| compound | space group | case | functional | remark | result |
|---|---|---|---|---|---|
| ScZn2BiO6 | R3 | - | GGA-PBEsol | doubtful | hole eff. mass (directional harmonic avg.) 3.216 m0 |
| CaHfN2 | I41/amd | - | r²SCAN | - | hole eff. mass (directional harmonic avg.) 0.588 m0 |
| trigonal Sc₃Y₂GaN₆ | P3m1, no. 156 | - | GGA-PBEsol | - | hole eff. mass (directional harmonic avg.) 0.347 m0; G_Hill 47.50 GPa; Young's modulus E in the Hill approximation 128.7 GPa; stiffness matrix element C11 184.2 GPa; stiffness matrix element C12 141.6 GPa; stiffness matrix element C13 121.2 GPa |
| triclinic KSnSeS₂ | P1, no. 1 | - | GGA-PBEsol | - | hole eff. mass (directional harmonic avg.) 1.585 m0; G_Hill 7.65 GPa; Young's modulus E in the Hill approximation 20.10 GPa; maximum phonon frequency at Γ (simulation cell) 445.0 cm⁻¹; mixing energy relative to KSnS₃ and KSnSe₃ in the P1̄ structure 8.890 meV per atom; Voigt-Reuss-Hill Poisson ratio ν_VRH 0.315 |
| SrCdC2N4 | R-3m | 1 + 1 superlattice | MGGAC | doubtful | hole eff. mass (directional harmonic avg.) 0.973 m0 |
| orthorhombic Ba₄AlGa₃O₁₀ | Fmm2, no. 42 | - | DFT-LDA | doubtful | hole eff. mass (directional harmonic avg.) 2.017 m0 |
| AlPS2Se2 | P1 | - | r²SCAN | - | hole eff. mass (directional harmonic avg.) 0.955 m0; G_Hill 16.45 GPa; Young's modulus E in the Hill approximation 40.35 GPa; Voigt-Reuss-Hill Poisson ratio ν_VRH 0.226; aggregate compressional wave velocity VP 3.855 km/s |
| cubic LiScNiSn | F4̄3m, no. 216 | - | mBEEF | - | hole eff. mass (directional harmonic avg.) 0.334 m0 |
| trigonal BaSr₂CoSi₂O₈ | P3̄m1, no. 164 | - | r²SCAN | doubtful | hole eff. mass (directional harmonic avg.) 4.156 m0 |
| trigonal CaSn₂Se₃ | P3̄m1, no. 164 | - | DFT-LDA | doubtful: the gap is so narrow that the bands may be inverted | hole eff. mass (directional harmonic avg.) 0.151 m0 |
| MgHgTe2 | Pmn21 | - | TPSS | - | hole eff. mass (directional harmonic avg.) 0.113 m0 |
| orthorhombic CsRbHgGeSe₄ | I222, no. 23 | - | r2SCAN+D3(BJ)-ATM | - | hole eff. mass (directional harmonic avg.) 0.689 m0; maximum phonon frequency at Γ (simulation cell) 269.2 cm⁻¹ |